Crystal; Space group; Theory; Inverse range of the screening [Å⁻¹]
MgAl2O4; P4122; a fit to the RPA's screening (on r²SCAN's bands); 1.46